First-principles data

Formula; Space group; Case; Method; Remark; Result
trigonal Au2AgInSb; P3m1; neutral silver-on-antimony antisite defect (Ag(Sb)), 30-atom simulation cell; r2SCAN+SOC; -; N(E) within ~0.4 eV of E_F 0.337 states/eV per atom
tetragonal BaMg2AgGe; I4mm; -; TM; -; N(E) within ~0.4 eV of E_F 0.458 states/eV per atom
tetragonal Y2GaSi2; P4/mbm; neutral interstitial hydrogen atom (H(i)), 30-atom simulation cell; HSEsol; -; N(E) within ~0.4 eV of E_F 0.300 states/eV per atom
trigonal Ir2Al3; P-3m1; -; r²SCAN; -; N(E) within ~0.4 eV of E_F 0.463 states/eV per atom
monoclinic Pd3AgZn; C2/m; -; WC; -; N(E) within ~0.4 eV of E_F 0.492 states/eV per atom
michenerite (PdBiTe); -; -; rev-vdW-DF2; -; N(E) within ~0.4 eV of E_F 0.459 states/eV per atom
rhombohedral Mg4Ag3Sn; R-3m; -; r²SCAN; -; N(E) within ~0.4 eV of E_F 0.259 states/eV per atom
RhCo6Ni2Al3; Fmmm; neutral Al-on-Co antisite (next to 4 Al, 4 Co and 4 Ni), 36-atom cell; r²SCAN; -; "N(E) within ~0.4 eV of E_F 0.718 states/eV per atom; spin polarization ratio near the Fermi energy -51.15 %; net magnetic moment of the simulation cell (spin only) 32.51 Bohr magnetons; highest spin moment of any atom 1.924 Bohr magnetons"
tetragonal PtPdAgAl; P4mm; -; r2SCAN+SOC; -; N(E) within ~0.4 eV of E_F 0.258 states/eV per atom
CaRuGa2; R-3m; neutral Ru vacancy, 32-atom cell; SOGGA; -; N(E) within ~0.4 eV of E_F 0.504 states/eV per atom
keithconnite (Pd20Te7); -; -; HSE06; -; N(E) within ~0.4 eV of E_F 0.329 states/eV per atom
orthorhombic La2PdSi3; Fmmm; yttrium substituting for lanthanum (Y(La)) (next to 4 Pd and 8 Si), sublattice concentration 1/8; rev-vdW-DF2; -; N(E) within ~0.4 eV of E_F 0.435 states/eV per atom
tetragonal Ca2BiAs; P4/mmm; -; r²SCAN; -; N(E) within ~0.4 eV of E_F 0.394 states/eV per atom
rutile WO2; P42/mnm; S substituting for O, 6.25% S; r2SCAN+SOC; doubtful: the cells may differ in a second way, such as a distortion that only some of them made, so their differences needn't come from the stated change; N(E) within ~0.4 eV of E_F 0.284 states/eV per atom
hexagonal HfNiAl; P-62m; -; WC; -; N(E) within ~0.4 eV of E_F 0.474 states/eV per atom
monoclinic La4As3Se; P2/c; neutral lanthanum-site vacancy (V(La)) (next to 4 As and 2 Se), 32-atom simulation cell; SOGGA; -; N(E) within ~0.4 eV of E_F 0.201 states/eV per atom